[PBE0-D3(BJ)//ωB97X-D3(BJ)] vapor-phase elimination of atomic I from AsI3 to give AsI2 (remark: not checked against measurements): bond strength (BDE, 0 K) = 1.92 eV